Q: What does r²SCAN give for MgPdAg14 [Amm2]?
A: The absolute value of the nuclear quadrupole coupling constant of palladium is 69.0 MHz and the highest pure quadrupole resonance frequency of palladium is 20.6 MHz.

Task: estimate the r²SCAN result for Cr₃FeNi₁₂ [P4/mmm, tetragonal].
Answer: average QTAIM charge of Cr 0.84 e, average QTAIM charge of Fe 0.53 e and average QTAIM charge of Ni -0.25 e

Task: estimate the r²SCAN result for Pd2PtAu2 [C2/m].
Answer: Drude plasma energy ħΩ_p 4.91 eV, root-mean-square Fermi velocity 3.87 ×10⁵ m/s, ρ0λ product 10.2 ×10⁻¹⁶ Ω m², min. plasma freq. 3.87 eV, largest principal plasma frequency 6.13 eV and ρλ product along the best axis 7.99 ×10⁻¹⁶ Ω m²

Task: estimate the r²SCAN result for Y₃HfAl₈ [R3m, rhombohedral].
Answer: real part of the dielectric function at 633 nm 5.3 and imaginary part of the dielectric function at 633 nm 37

Task: estimate the r²SCAN result for CaCu₄Si₃ [P4/mmm, tetragonal].
Answer: real part of the dielectric function at 633 nm -8.5 and imaginary part of the dielectric function at 633 nm 6.7

Q: What does r²SCAN give for Ag2In8Sn [P-1]?
A: The elastic shear modulus is 5.7 GPa, the Young's modulus is 16.4 GPa, the Poisson's ratio (μ) is 0.44, the mass density is 7.53 g/cm3, the inverse volume compressibility is 41.6 GPa and the A^U is 3.2.

Q: What does r²SCAN give for La₃Pd₂Pt₂Ge₄ [Immm, orthorhombic]?
A: The bare intraband plasma frequency ħω_p is 3.53 eV, the lowest principal unscreened plasma frequency is 2.95 eV, the lowest-energy plasmon is 12.78 eV, the total solar absorptance of an opaque surface is 48 %, the luminous transmittance T_lum for a 10 nm thin film is 43 % and the hyperbolic spectral bandwidth Δ(ħω) is 0.00 eV.

Q: What does r2SCAN+rVV10 give for Ba₅Ti₂As₆ [Pbam, orthorhombic]?
A: The per-atom electron population of the occupied As(4p) states is 4.5 and the DOS-weighted average of E − E_VBM over occupied As 4p states is -1.55 eV.

Task: estimate the r2SCAN+rVV10 result for RbKAgCl₃ [P2₁/m, monoclinic].
Answer: average QTAIM charge of Rb 0.86 e, average QTAIM charge of K 0.84 e, average QTAIM charge of Ag 0.51 e and average QTAIM charge of Cl -0.74 e

Q: What does r²SCAN give for CaLaPd₂Pt₆B₂ [P6/mmm, hexagonal]?
A: The density of states at the Fermi energy including spin-orbit interaction is 0.24 per eV per atom.

Task: estimate the r2SCAN+U result for PbFeNpO6 [P-31c].
Answer: minimum Np–O interatomic distance 2.02 Å, minimum Fe–O interatomic distance 2.03 Å and minimum Pb–O interatomic distance 2.54 Å

Task: estimate the r²SCAN result for IrGe₂ [Pnnm, orthorhombic].
Answer: bandgap calculated with spin–orbit coupling (SOC) 0.00 eV

Task: estimate the r2SCAN+rVV10 result for CuS₂Cl₆ [P-1, triclinic].
Answer: magnetic moment per atom 0.00 μ_B/atom

Q: What does r²SCAN give for Ag₄In [Fdd2, orthorhombic]?
A: The per-atom electron population of the occupied Ag(4d) states is 9.8, the occupied Ag 4d band center relative to the Fermi level is -4.93 eV, the per-atom electron population of the occupied In(5s) states is 1.4, the occupied In 5s band center relative to the Fermi level is -5.84 eV, the per-atom electron population of the occupied In(5p) states is 2.7 and the occupied In 5p band center relative to the Fermi level is -3.09 eV.

Task: estimate the HSE06 result for HgCrNpO6 [C2/c].
Answer: computed VBM–CBM gap 1.81 eV

Task: estimate the r²SCAN result for PdCu4Al2 [I4/mmm].
Answer: Drude plasma energy ħΩ_p 7.42 eV, root-mean-square Fermi velocity 9.74 ×10⁵ m/s, ρ0λ product 8.85 ×10⁻¹⁶ Ω m², min. plasma freq. 7.07 eV, largest principal plasma frequency 7.58 eV and ρλ product along the best axis 8.31 ×10⁻¹⁶ Ω m²